Relaxed structures from a DFT study of the aqueous cleavage of the Si-C bond of SiF3-C2H5 (a cluster model of a low-k film, as made or after a plasma) by OH⁻; 3 further explicit waters

They can include metastable forms and fragments. Learned potentials proposed many of the starting structures.

The reactants' complex (2 C, 3 F, 12 H, 4 O and 1 Si atoms, charge -1, singlet), relaxed in B3LYP-D4 in a continuum of water:
22
pbc="F F F"
C 0.965 -1.416 -1.168
C 0.88 -1.357 0.369
Si 2 -0.132 1.125
F 1.972 -0.087 2.722
F 3.535 -0.444 0.771
F 1.801 1.377 0.624
O -0.922 1.038 2.193
O -0.168 2.296 -1.575
O -2.685 -1.299 -0.926
O -2.021 1.107 -0.169
H 0.651 -0.466 -1.624
H 1.987 -1.637 -1.512
H 0.306 -2.209 -1.553
H -0.145 -1.13 0.7
H 1.145 -2.332 0.815
H -0.477 1.889 2.304
H 0.633 2.166 -1.048
H -0.899 1.839 -1.033
H -1.957 -1.598 -1.49
H -2.423 -0.357 -0.642
H -2.814 1.662 -0.158
H -1.361 1.092 1.277

The products' complex (2 C, 3 F, 12 H, 4 O and 1 Si atoms, charge -1, singlet), relaxed in B3LYP-D4 in a continuum of water:
22
pbc="F F F"
C -0.035 -1.994 0.835
C 0.283 -2.229 -0.64
Si 1.409 1.735 -0.478
F 2.018 3.225 -0.807
F 0.331 2.466 0.65
F 2.476 1.055 -1.615
O -2.423 0.364 -0.593
O 2.132 0.839 0.726
O 0.078 1.228 -1.361
O -1.887 1.413 1.96
H -0.927 -2.56 1.151
H -0.23 -0.93 1.039
H 0.802 -2.306 1.482
H 1.173 -1.661 -0.955
H 0.48 -3.294 -0.846
H 1.744 0.975 1.602
H -2.38 -0.603 -0.619
H -2.218 0.971 1.147
H -1.065 1.832 1.641
H 0.315 0.73 -2.157
H -0.552 -1.916 -1.287
H -1.524 0.66 -0.876

An intermediate (2 C, 3 F, 12 H, 4 O and 1 Si atoms, charge -1, singlet), relaxed in B3LYP-D4 in a continuum of water:
22
pbc="F F F"
C 0.775 1.619 -0.655
C 1.789 0.82 0.183
Si 1.003 0.016 1.684
F 0.712 -1.498 0.863
F 1.971 -0.81 2.738
F 1.198 1.428 2.678
O -0.662 0.068 1.974
O 0.558 -2.101 -1.819
O -2.65 -0.646 0.268
O -1.849 -0.761 -2.345
H 0.291 2.412 -0.061
H 1.257 2.104 -1.52
H -0.026 0.972 -1.046
H 2.262 0.049 -0.447
H 2.595 1.492 0.522
H -1.91 -0.424 0.889
H -0.932 0.837 2.497
H -0.269 -1.634 -2.073
H 0.662 -1.884 -0.87
H -2.967 -1.516 0.556
H -2.15 -0.693 -1.404
H -1.658 0.151 -2.61

An intermediate (2 C, 3 F, 12 H, 4 O and 1 Si atoms, charge -1, singlet), relaxed in B3LYP-D4 in a continuum of water:
22
pbc="F F F"
C 0.389 -1.735 -1.993
C 0.262 -1.144 -0.585
Si 1.525 0.18 -0.029
F 2.816 -0.833 0.397
F 2.16 0.442 -1.603
F 2.374 1.612 0.421
O -2.459 1.403 0.293
O 0.057 1.713 -0.69
O -1.7 -0.263 2.3
O 0.788 0.221 1.575
H 1.39 -2.162 -2.17
H -0.345 -2.542 -2.17
H 0.226 -0.971 -2.771
H 0.342 -1.959 0.158
H -0.757 -0.744 -0.452
H -2.838 2.205 0.682
H 0.384 2.58 -0.406
H -0.855 1.631 -0.302
H -1.899 -1.19 2.102
H -0.739 -0.137 2.036
H -2.295 0.793 1.058
H 1.174 0.9 2.146
